Simulation summary

Crystal	Symmetry	Case	Theory	Remark	Result	observed
ScRh3B2(21-31) surface	P6/mmm	-	DFT (r2SCAN)	-	surface energy 1.97 J/m2	-
Si: silicon with 1 N and 2 O added, and 2 Si removed, in charge state −1, structure 899939	-	-	our DFT code (PBEsol)	-	energy from the start -0.32 eV	-
LiLa2Rh2	P4/mbm	(201) surface	DFT (r2SCAN)	-	surface energy 0.77 J/m2	-
LiBr·H2O	Cmcm	-	DFT (r2SCAN)	-	magnetic moment 0.00 μB/atom	-
Li2TiF6	P-31m	-	r2SCAN+rVV10	-	hole mass in the heaviest direction 12.12 mₑ; holes' distance to the next band at their edge 0.16 eV; electrons' least distance to the next band, among the states near their edge 0.00 eV; holes' least distance to the next band, among the states near their edge 0.00 eV	-
Ba3Dy2O5Cl2	I4/mmm	-	DFT (r2SCAN)	-	volume 20.3 Å³/atom	-
TlLaO2	P-3m1	-	DFT (r2SCAN)	-	formation energy -2.54 eV/atom	-
Dy4Te3S4	C2/m	-	hybrid DFT (HSE06)	4f levels left out	theoretical least direct gap 2.14 eV	-
4H polytype of SiC containing 10^18.9 Al dopant atoms/cm³ after growth at 2100 °C with anion share 0.8	-	-	VASP (PBEsol)	-	log10 of the holes per cm³ 18.16; supersaturation -1.26 eV	-
ThPS	P4/nmm	-	DFT (r2SCAN)	-	formation energy -1.76 eV/atom	-
LaCCl	C2/m	-	r2SCAN+rVV10	-	volume 23.1 Å³/atom	-
LuOI	P4/nmm	-	DD-r2SCANH with spin-orbit coupling	-	theoretical band gap 4.81 eV	-
GdTaIr6	Fm-3m	-	DFT-PBE	-	largest atomic moment 6.87 μB; magnetisation 0.63 T; size of the spin polarisation at Fermi level 11 %; lead of parallel spins over the best other order 4 meV per magnetic atom	-
monoclinic LiVO3	C2/c	-	DFT (r2SCAN)	-	density 3.03 g/cm³; energy above competing phases -4 meV/atom; cohesive energy 5.48 eV/atom	density = 3.0005 g/cm³ (monoclinic)
contact with 2 atomic layers of MgSe sandwiched between Rh and GaAs(110)	-	-	our DFT code (PBE)	-	electron barrier 1.35 eV; log10 of the density of mid-gap states 13.10 per eV and cm²; work of separation 0.886 J/m²	-
Ag2Si2O5	Pc	start: r²SCAN	GW (G₀W₀@r2SCAN)	-	theoretical band gap 3.59 eV	-
TbRhIn	P-62m	-	DFT (r2SCAN)	-	density 9.86 g/cm³; energy above competing phases 7 meV/atom; states at Fermi level 0.56 per eV per atom	-
germanium-doped GaSb with a dopant concentration of 10^19.7 cm⁻³, annealed at 375 °C after growth at 550 °C, an anion share of 0.22 and a hydrogen partial pressure of 10^−2.5 bar	-	-	HSE (33% exact exchange) defect energies in mass action	-	log10 of the holes per cm³ 19.70; log10 of the compensating charge per cm³ 17.44; log10 of the solubility per cm³ 19.93; supersaturation -0.0908 eV	-
CeOs3	Pm-3m	-	DFT-PBE	-	density 17.44 g/cm³; energy above competing phases 448 meV/atom; cohesive energy 7.12 eV/atom; states at Fermi level 1.05 per eV per atom	-
Li3Pt2	R-3m	-	DFT-PBE	-	magnetic moment 0.00 μB/atom	-
Hf2Al(110) surface	I4/mcm	-	DFT (r2SCAN)	-	surface energy 2.14 J/m2	-
ThOCl2	R3m	-	r2SCAN+rVV10	-	magnetic moment 0.00 μB/atom	-
ZnIn2S4	P21/m	-	r2SCAN+rVV10	-	magnetic moment 0.00 μB/atom	-
K4Ca(CN2)3	Im-3m	-	hybrid DFT (HSE06)	-	volume 16.1 Å³/atom	-
BaAc2MgO5	I4/mcm	-	DFT (r2SCAN)	-	magnetic moment 0.00 μB/atom	-
AgGaSnS4	I-4	-	DFT (r2SCAN)	-	electronic permittivity by r2SCAN 6.05	-
ZnPdCl4	C2/c	-	DFT (r2SCAN)	-	magnetic moment 0.00 μB/atom	-
NaBiTeO6	P312	-	r2SCAN+rVV10	-	density 6.08 g/cm³; energy above competing phases 91 meV/atom; cohesive energy 3.81 eV/atom	-
SrInS2F	Pmmn	-	r2SCAN+rVV10	-	formation energy -2.09 eV/atom	-
BaSbO2Cl	P4/nmm	-	hybrid DFT (HSE06)	-	theoretical least direct gap 2.55 eV	-
BaRu3C	Pm-3m	-	DFT (r2SCAN)	-	magnetic moment 0.00 μB/atom	-
YAlS3	Pnma	P_S defect	r2SCAN+rVV10, against HSE06's band edges	-	defect's donor level, below the conduction-band bottom 1.98 eV; dopant's acceptor level above the valence-band top 1.21 eV; defect's deepest level, from the nearer band edge 1.21 eV	-